Relaxed structures from a DFT study of Rh on Si's site in GeSi3 (P-4m2)

They can include metastable forms and reference structures, such as a clean host or a free molecule. Learned potentials proposed many of the starting structures, and made any amorphous part.

A periodic cell (Ge12RhSi35, net moment 1 μB), relaxed in DD-RSH-CAM:
48
Lattice="-3.8855 -7.7711 -5.4926 3.8855 -7.7711 5.4926 -7.7711 3.8855 5.4926" pbc="T T T"
Ge -3.884 -7.747 -5.46
Si -5.909 -5.816 -2.725
Si -1.945 -7.672 -1.485
Si -1.962 -3.978 -1.475
Si -1.938 -11.638 -1.393
Si -5.834 -7.765 -1.412
Si -5.852 -3.865 -1.395
Ge 0.001 -11.659 0.033
Ge -3.89 -11.642 0.005
Ge -7.768 -7.768 0.012
Ge -0.028 -7.754 -0.036
Ge -3.87 -7.746 -0.031
Ge -7.78 -3.855 0.047
Ge -3.877 -3.894 -0.024
Si -3.891 -9.694 1.397
Si -0.025 -9.701 1.397
Si -7.75 -5.823 1.411
Si -3.887 -5.823 1.404
Si -0.009 -5.824 1.398
Si -3.837 -1.943 1.392
Si 0.013 -1.941 1.384
Si -0.052 -13.588 1.515
Si -7.714 -1.936 1.511
Rh -9.712 -1.931 2.647
Si 1.918 -9.738 2.734
Si -9.703 -5.793 2.719
Si 1.931 -5.82 2.745
Si -1.912 -1.937 2.742
Si -5.827 -9.703 2.757
Si -1.957 -9.697 2.751
Si -5.818 -5.83 2.768
Si -1.945 -5.818 2.75
Si -5.745 -1.942 2.764
Si -5.83 -11.635 4.114
Si -5.827 -7.775 4.114
Si -1.954 -7.762 4.096
Si 1.943 -7.771 4.104
Si -5.818 -3.884 4.096
Si -1.944 -3.876 4.085
Si -5.821 0.007 4.09
Ge -3.889 -7.784 5.538
Ge -0.006 -7.763 5.501
Ge -3.881 -3.883 5.51
Ge -7.797 -0.01 5.45
Si -3.901 -5.826 6.913
Si -0.052 -5.816 6.902
Si -3.889 -1.938 6.911
Si -1.971 -5.812 8.266

A periodic cell (Ge12RhSi35, charge +1), relaxed in DD-RSH-CAM:
48
Lattice="-3.8855 -7.7711 -5.4926 3.8855 -7.7711 5.4926 -7.7711 3.8855 5.4926" pbc="T T T"
Si -5.798 -5.826 -2.721
Rh -1.927 -5.823 -2.653
Si -1.934 -11.669 -1.376
Si -5.83 -7.773 -1.41
Si -1.957 -7.798 -1.424
Si -5.843 -3.873 -1.388
Si -1.957 -3.865 -1.418
Ge -3.882 -11.653 0.012
Ge -3.896 -7.768 -0.002
Ge -0.011 -7.767 -0.016
Ge -11.635 -3.89 0.016
Ge -7.8 -3.878 0.02
Ge -3.893 -3.896 0.001
Si -3.88 -9.718 1.411
Si -0.013 -9.715 1.415
Si -7.77 -5.836 1.39
Si -3.887 -5.832 1.408
Si -0.015 -5.836 1.415
Si -3.906 -1.943 1.41
Si -0.025 -1.948 1.395
Si 0.096 -13.598 1.481
Si -7.846 -1.934 1.455
Si -9.721 -5.848 2.7
Si -5.835 -5.828 2.743
Si -5.826 -9.714 2.753
Si -1.948 -9.706 2.765
Si -1.953 -5.824 2.763
Si -5.859 -1.951 2.774
Si -1.956 -1.943 2.75
Si -5.831 -11.659 4.086
Si -5.829 -7.769 4.08
Si -1.945 -7.77 4.104
Si 1.949 -7.757 4.121
Si -5.828 -3.9 4.093
Si -1.938 -3.883 4.093
Si -5.828 0.007 4.083
Ge -7.744 -7.763 5.511
Ge -3.907 -7.768 5.506
Ge 0.001 -7.777 5.507
Ge -3.88 -3.883 5.498
Ge -7.777 -0.019 5.471
Ge -3.887 -0.01 5.488
Si -3.866 -5.825 6.893
Si 0.026 -5.828 6.899
Si -3.88 -1.945 6.901
Si -5.82 -5.81 8.207
Si -1.922 -5.828 8.239
Si -5.828 -1.943 8.231
